{"formula": "Y₂GdSbO₇", "sg": "Cmcm, no. 63", "xc": "r2SCAN meta-GGA", "average Gd Bader charge [e]": 2.20, "average Y Bader charge [e]": 2.25, "average Sb Bader charge [e]": 3.08, "average O Bader charge [e]": -1.40}
{"formula": "Sr2Ag3AuGa4", "sg": "P-4m2", "xc": "r2SCAN meta-GGA", "average Sr Bader charge [e]": 1.42, "average Ag Bader charge [e]": -0.64, "average Au Bader charge [e]": -0.99, "average Ga Bader charge [e]": 0.02}